formula  space group  case  functional  volume [Å³/atom]
HfZrSnS6  P3m1, No. 156  biaxial ε∥ = +1%, (0001) plane  PET-OMAD-S+D3(BJ) (machine-learned potential)  20.9
MgVFeO4  Cmcm, No. 63  -  PBE+U  11.9